MgAu5 (P-62m)
functional: r²SCAN
300 K resistivity of 8-nm-wide square nanowires calculated with the r²SCAN functional: 16.9 μΩ cm

AlGaLa (P-6m2, no. 187)
functional: r²SCAN
300 K resistivity of 8-nm-wide square nanowires calculated with the r²SCAN functional: 53.2 μΩ cm